Calculated properties

According to PET-OMat-S (machine-learned potential), Co3NiGa2 (space group P-3m1) has a lowest optical phonon at the zone centre (negative if imaginary) of 128.6 cm⁻¹.